Computed values

Compound & Case & Functional & Remark & Potential energy (relative to the slab at rest and the projectile far away) [eV] \\
\hline
bare W(100) & one impact of a neutral 8 eV He atom, incident along the normal, on a line that passes 1.63 Å from W at the top and 1.06 Å from W 1.5 Å below the top, slab at 0 K, at the moment of the greatest force on the projectile & RPBE on r²SCAN geometries & not checked against measurements; one trajectory, not a mean & 7.25 \\
clean Pt(111) surface & one impact of a neutral 6.8 eV Xe atom, incident angle 45° (0° = normal), undeflected path 0.70 Å from one Pt and 1.57 Å from a second, both in the topmost layer, sample at 0 K, frame with the highest force on the projectile & PBEsol on r²SCAN geometries & not checked against measurements; one trajectory, not a mean & 2.75 \\
p(2×2)-reconstructed Si(100) (initially bare, buckled dimers) after an uptake of 13.5 F atoms nm⁻² & one impact of a neutral 25 eV Ar atom, incident along the normal, on a line that passes 1.99 Å from F 0.9 Å above the top and 1.23 Å from F 0.2 Å below the top, slab at 0 K, at the moment of the greatest force on the projectile & HSE06 on r²SCAN geometries & not checked against measurements; one trajectory, not a mean & 5.89 \\